According to ensemble Monte Carlo (on r2SCAN's valleys corrected by HSE06), BeAl2Se4 (Pmn21) has an electron drift velocity reduction from E_peak to 2E_peak of 3 %, a maximum electron drift velocity of 1.33 10⁷ cm/s, a field E at which electron v_d reaches 90% of v_max of 37 kV/cm, an electron mobility parallel to the electric field (Monte Carlo) of 680 cm²/(V s), an average energy per electron in an electric field of 100 kV/cm of 0.176 eV and an average electron velocity over the first 50 nm at 100 kV/cm of 1.54 10⁷ cm/s.

At the ensemble Monte Carlo (on r2SCAN's valleys corrected by HSE06) level, AgGa2AsS2 (Cmc21) shows an electron drift velocity reduction from E_peak to 2E_peak of 27 %, a maximum electron drift velocity of 1.89 10⁷ cm/s, a field E at which electron v_d reaches 90% of v_max of 19 kV/cm, an electron mobility parallel to the electric field (Monte Carlo) of 1300 cm²/(V s), a field E_peak of maximum electron drift velocity of 26 kV/cm and an average energy per electron in an electric field of 100 kV/cm of 0.714 eV.

According to ensemble Monte Carlo (on r2SCAN's valleys corrected by HSE06), Mg2SeS (P-4m2) has an electron drift velocity reduction from E_peak to 2E_peak of 19 %, a maximum electron drift velocity of 1.62 10⁷ cm/s, a field E at which electron v_d reaches 90% of v_max of 120 kV/cm, an electron mobility parallel to the electric field (Monte Carlo) of 290 cm²/(V s), an average energy per electron in an electric field of 100 kV/cm of 0.091 eV and an average electron velocity over the first 50 nm at 100 kV/cm of 1.27 10⁷ cm/s.

At the ensemble Monte Carlo (on r2SCAN's valleys corrected by HSE06) level, Hg2CdZnSeS3 (P1) shows an electron drift velocity reduction from E_peak to 2E_peak of 31 %, a maximum electron drift velocity of 2.08 10⁷ cm/s, a field E at which electron v_d reaches 90% of v_max of 24 kV/cm, an electron mobility parallel to the electric field (Monte Carlo) of 910 cm²/(V s), a field E_peak of maximum electron drift velocity of 31 kV/cm and an average electron velocity over the first 50 nm at 100 kV/cm of 3.67 10⁷ cm/s.

According to ensemble Monte Carlo (on r2SCAN's valleys corrected by HSE06), AgInSiSe4 (I-4) has an electron drift velocity reduction from E_peak to 2E_peak of 24 %, a maximum electron drift velocity of 1.33 10⁷ cm/s, a field E at which electron v_d reaches 90% of v_max of 27 kV/cm, an electron mobility parallel to the electric field (Monte Carlo) of 550 cm²/(V s), a field E_peak of maximum electron drift velocity of 38 kV/cm and an average energy per electron in an electric field of 100 kV/cm of 0.437 eV.